First-principles data

Task: estimate the GGA-PBEsol result for a N<sub>O</sub> center (site 6 of 7) in triclinic La<sub>3</sub>TaO<sub>7</sub> in #2 (1 in every 28 substituted).
Answer: computed ε(lowest unoccupied) − ε(highest occupied) 0.826 eV

Task: estimate the MACE-MPA-0 (machine-learned potential) result for a neutral N<sub>i</sub> center in trigonal ScAl<sub>5</sub>N<sub>6</sub> in #156 (48-atom supercell, elemental reference states).
Answer: ΔE<sub>f</sub> 2.56 eV